DFT results

Compound & Symmetry & System & Method & Remark & Result \\
\hline
Zr2Co2Sn & No. 65 & - & rev-vdW-DF2 & - & theoretical band gap 0.00 eV \\
HgZn2S2Te(100) slab & No. 44 & 8.0 Å film & HISS+SOC & - & theoretical band gap 2.72 eV \\
Y8RuCu2 & C2/m & (100) surface, 8.1 Å film & r²SCAN & - & surface energy per unit area 1.24 J/m2 \\
Y6NiPt3Ag6 & No. 174 & - & r²SCAN & - & electronic density of states near the Fermi level (within about 0.4 eV) 0.561 states/eV per atom; excess enthalpy over a mechanical mixture of P-62m Y3Pt2Ag3 and P-62m Y3Ni2Ag3 2.678 meV per atom \\
Pd3AgCu2 & No. 164 & - & r2SCAN+SOC & - & electronic density of states near the Fermi level (within about 0.4 eV) 0.485 states/eV per atom \\
Ru8SiGe7 & R3 & - & PBE0 & doubtful: it includes the strain energy of another functional's geometry & excess enthalpy over a mechanical mixture of P213 RuSi and P213 RuGe 5.669 meV per atom \\
V2MoCr(110) slab & No. 225 & 12.6 Å film & r²SCAN & - & theoretical band gap 0.00 eV \\
Rh3Cu7(110) slab & No. 12 & 3.5 Å film & r2SCAN+D3(BJ)-ATM & - & surface energy per unit area 2.31 J/m2 \\
Zr3In & No. 139 & - & HSE06 & - & electronic density of states near the Fermi level (within about 0.4 eV) 0.701 states/eV per atom \\
Rh3NiGa2(110) slab & No. 123 & 8.4 Å film & r²SCAN & - & surface energy per unit area 1.73 J/m2 \\
La4CoSnBi & No. 11 & - & TM & - & electronic density of states near the Fermi level (within about 0.4 eV) 0.669 states/eV per atom \\
CoCu2(001) slab & No. 139 & 11.0 Å film & r²SCAN & doubtful: it includes the strain energy of another functional's geometry & surface energy per unit area 1.79 J/m2 \\